r²SCAN run on Ca3NiCu3 (C2/m) finished: zz component of the Ni electric-field-gradient tensor in its principal axis system = 1.17 ×10²¹ V/m², Ni-site field-gradient asymmetry parameter = 0.16, magnitude of e²qQ/h at the Ni site = 4.57 MHz, Ni NQR frequency ν_NQR (highest line) = 2.30 MHz